Computed values

Y at the Σ13 (431)[-111] symmetric tilt grain boundary in bcc Mo, substituting on the most open Mo site, one solute atom per 1.01 nm² by r2SCAN meta-GGA (remark: this method missed its lab check) -> E_seg vs. substitutional solute in bulk Mo (E_seg < 0: segregation favored) -1.67 eV